bilayer of GaSe-type In2SeTe (Se-In-In-Te from the bottom) sliding from AbbA BccB to AbbA CaaC stacking, stacking sequence read from the bottom up, capital letters denote anions / r2SCAN+rVV10 (remark: not checked against measurements) / magnitude of the electrostatic potential step across a lone GaSe-type In2SeTe layer on this lattice 0.290 V / change in the electrostatic potential step (vacuum above minus below) 16.9 mV / switchable 2D polarization (half the magnitude of the change in the vertical dipole per area) 0.075 pC/m / interlayer binding energy (in AbbA BccB stacking) 14.74 meV/Å² / sliding barrier (out of AbbA BccB stacking) 21.96 meV per unit cell / sliding barrier per area (out of AbbA BccB stacking) 1.470 meV/Å²